compound; space group; system; theory; result
C6FeN6Sn2; No. 147; atomically thin sheet, 2L; HSE12s+SOC; EA 1.43 eV
CuRh5Y6; No. 65; -; DFT-HSE06; calculated electronic band gap 0.00 eV
Br5InTl4(100) surface; No. 87; film 20.7 angstroms in thickness; HSE12s+SOC; calculated minimum direct energy gap 2.567 eV
CsO4Rb2Tc; No. 121; -; MACE-MPA-0 (machine-learned potential); volume per atom 23.2 A^3/atom